DFT results

At the PBE+D3(BJ) level, beta-gold monoselenide (input structure: variant 1 in space group C2/m) shows a near-Fermi-level density of states (DOS, window half-width ≈ 0.2 eV) of 0.188 states/eV per atom.

At the DFT (PBE) level, InTi<sub>3</sub>O<sub>6</sub> (R3) shows a near-Fermi-level density of states (DOS, window half-width ≈ 0.2 eV) of 0.510 states/eV per atom, a near-E<sub>F</sub> spin polarization of 56.19 % and a largest local magnetic moment (spin contribution) of 0.733 Bohr magnetons.

According to PBE+D3(BJ), Hg<sub>2</sub>Ca<sub>3</sub> (P4/mbm) (+1.5% (110) biaxial strain, out-of-plane dimension fixed) has a near-Fermi-level density of states (DOS, window half-width ≈ 0.2 eV) of 0.790 states/eV per atom.

According to DFT (PBE), CoRu<sub>2</sub>Ta (P4/mmm) has a near-Fermi-level density of states (DOS, window half-width ≈ 0.2 eV) of 1.154 states/eV per atom and an average v<sub>F</sub> of 3.761 10⁵ m/s.

According to DFT (r2SCAN), Mn (Fm-3m) has a near-Fermi-level density of states (DOS, window half-width ≈ 0.2 eV) of 1.278 states/eV per atom, an average v<sub>F</sub> of 4.333 10⁵ m/s, a Hill-averaged shear modulus G<sub>H</sub> of 138.8 GPa, a Young's modulus (Voigt–Reuss–Hill average) of 359.2 GPa, an elastic stiffness coefficient c<sub>11</sub> of 402.4 GPa and an elastic stiffness coefficient c<sub>12</sub> of 234.6 GPa. Experimentally, Mn (I-43m) has a shear modulus of 76 GPa. Experimentally, Mn (complex cubic, I-43m) has a Young's modulus of 201 GPa.

According to SCAN, SnAg<sub>2</sub>Au (Pmm2) has a near-Fermi-level density of states (DOS, window half-width ≈ 0.2 eV) of 0.274 states/eV per atom.

At the rSCAN level, GaPd<sub>2</sub> (P-62m) (using the Ag<sub>2</sub>Ga cell parameters) shows a near-Fermi-level density of states (DOS, window half-width ≈ 0.2 eV) of 0.441 states/eV per atom.

According to DFT (PBE), NbWS<sub>4</sub> (P-6m2) has a near-Fermi-level density of states (DOS, window half-width ≈ 0.2 eV) of 0.414 states/eV per atom.

According to DFT (PBEsol), SnAgLi<sub>2</sub> (Fm-3m) has a near-Fermi-level density of states (DOS, window half-width ≈ 0.2 eV) of 0.285 states/eV per atom, an average v<sub>F</sub> of 10.81 10⁵ m/s, a Hill-averaged shear modulus G<sub>H</sub> of 18.86 GPa, a Young's modulus (Voigt–Reuss–Hill average) of 50.07 GPa, an elastic stiffness coefficient c<sub>11</sub> of 53.10 GPa and an elastic stiffness coefficient c<sub>12</sub> of 46.09 GPa.

According to DFT (LDA), SnHfS<sub>4</sub> (Cmmm) (+2% equibiaxial strain in (001)) (remark: doubtful) has a near-Fermi-level density of states (DOS, window half-width ≈ 0.2 eV) of 0.101 states/eV per atom.

According to DFT (r2SCAN), BiAuTeSe (R3m) has a near-Fermi-level density of states (DOS, window half-width ≈ 0.2 eV) of 0.259 states/eV per atom and an average v<sub>F</sub> of 6.972 10⁵ m/s.

According to DFT (PBEsol), NbTaN (Cm) (+4.5% (001) biaxial strain, out-of-plane dimension fixed) has a near-Fermi-level density of states (DOS, window half-width ≈ 0.2 eV) of 0.401 states/eV per atom, an energy relative to the unstrained structure of 95.16 meV per atom and an avg. in-plane stress (+ = tension) of 23.91 GPa.

At the DFT (r2SCAN) level, Si<sub>2</sub>SeCTe<sub>5</sub> (P3m1) (external pressure of 2 GPa) (remark: doubtful) shows a near-Fermi-level density of states (DOS, window half-width ≈ 0.2 eV) of 0.157 states/eV per atom.

According to DFT (PBEsol), CrMnB8 (P2/m) has a near-Fermi-level density of states (DOS, window half-width ≈ 0.2 eV) of 0.230 states/eV per atom, a near-E<sub>F</sub> spin polarization of 33.59 % and a largest local magnetic moment (spin contribution) of 0.502 Bohr magnetons.

According to DFT (LDA), FeZnO<sub>2</sub> (P4/mmm) has a near-Fermi-level density of states (DOS, window half-width ≈ 0.2 eV) of 0.485 states/eV per atom, an average v<sub>F</sub> of 3.786 10⁵ m/s, a near-E<sub>F</sub> spin polarization of -58.55 % and a largest local magnetic moment (spin contribution) of 2.408 Bohr magnetons.

At the PW91 level, MnHfSi<sub>2</sub> (Pmn2<sub>1</sub>) shows a near-Fermi-level density of states (DOS, window half-width ≈ 0.2 eV) of 0.389 states/eV per atom, a near-E<sub>F</sub> spin polarization of 50.94 % and a largest local magnetic moment (spin contribution) of 1.140 Bohr magnetons.

At the r2SCAN+D3(BJ) level, SnCdCu<sub>2</sub>O<sub>4</sub> (I4mm) (external pressure of 5 GPa) shows a near-Fermi-level density of states (DOS, window half-width ≈ 0.2 eV) of 0.382 states/eV per atom.

At the revPBE level, hcp Sc (P63/mmc) shows a near-Fermi-level density of states (DOS, window half-width ≈ 0.2 eV) of 2.071 states/eV per atom and an average v<sub>F</sub> of 2.222 10⁵ m/s.

At the r2SCAN+rVV10 level, PtSnSe<sub>4</sub> (P-3m1) shows a near-Fermi-level density of states (DOS, window half-width ≈ 0.2 eV) of 0.113 states/eV per atom.

At the DFT (PBE) level, ScLaCuO<sub>4</sub> (I4mm) shows a near-Fermi-level density of states (DOS, window half-width ≈ 0.2 eV) of 0.171 states/eV per atom.

According to PBE+D3(BJ), PtTe2 (P-3m1) has a near-Fermi-level density of states (DOS, window half-width ≈ 0.2 eV) of 0.422 states/eV per atom and an average v<sub>F</sub> of 5.999 10⁵ m/s.

According to DFT (LDA), Co3Rh (P-6m2) has a near-Fermi-level density of states (DOS, window half-width ≈ 0.2 eV) of 1.277 states/eV per atom, an average v<sub>F</sub> of 2.658 10⁵ m/s, a near-E<sub>F</sub> spin polarization of -6.02 % and a largest local magnetic moment (spin contribution) of 1.631 Bohr magnetons.

At the DFT (r2SCAN) level, rock salt lanthanum monosulfide (Fm-3m) shows a near-Fermi-level density of states (DOS, window half-width ≈ 0.2 eV) of 0.545 states/eV per atom and an average v<sub>F</sub> of 7.352 10⁵ m/s.

According to MS2, niobium mononitride (P6<sub>3</sub>mc) has a near-Fermi-level density of states (DOS, window half-width ≈ 0.2 eV) of 0.267 states/eV per atom and an average v<sub>F</sub> of 3.095 10⁵ m/s.

According to AM05, TiTaMo4 (Amm2) (+2.4% uniaxial strain along [001], other dimensions held) has a near-Fermi-level density of states (DOS, window half-width ≈ 0.2 eV) of 0.679 states/eV per atom.

According to MS2, GaMnSe<sub>2</sub>Cl (P2/m) (remark: not the ground state) has a near-Fermi-level density of states (DOS, window half-width ≈ 0.2 eV) of 0.021 states/eV per atom, a near-E<sub>F</sub> spin polarization of 8.47 % and a largest local magnetic moment (spin contribution) of 4.506 Bohr magnetons.

According to MS2, CuTa (P4/nmm) has a near-Fermi-level density of states (DOS, window half-width ≈ 0.2 eV) of 0.894 states/eV per atom and an average v<sub>F</sub> of 3.209 10⁵ m/s.

At the DFT (LDA) level, C11b NbSi2 (I4/mmm) shows a near-Fermi-level density of states (DOS, window half-width ≈ 0.2 eV) of 0.312 states/eV per atom and an average v<sub>F</sub> of 6.791 10⁵ m/s.

According to DFT (LDA), an atomically thin sheet of niobium disulphide has a near-Fermi-level density of states (DOS, window half-width ≈ 0.2 eV) of 0.592 states/eV per atom.

At the WC level, Bi<sub>2</sub>SbTe<sub>3</sub> (P-3m1) shows a near-Fermi-level density of states (DOS, window half-width ≈ 0.2 eV) of 0.625 states/eV per atom.

According to DFT (PBE), Mn<sub>3</sub>ZnTe<sub>4</sub> (P-3m1) has a near-Fermi-level density of states (DOS, window half-width ≈ 0.2 eV) of 0.618 states/eV per atom, a near-E<sub>F</sub> spin polarization of -2.73 % and a largest local magnetic moment (spin contribution) of 3.750 Bohr magnetons.

According to RPBE, NiCo<sub>3</sub>C<sub>2</sub> (Pm) (-2.4% equibiaxial strain in (001)) has a near-Fermi-level density of states (DOS, window half-width ≈ 0.2 eV) of 0.706 states/eV per atom, an energy relative to the unstrained structure of 10.61 meV per atom and an avg. in-plane stress (+ = tension) of -7.299 GPa.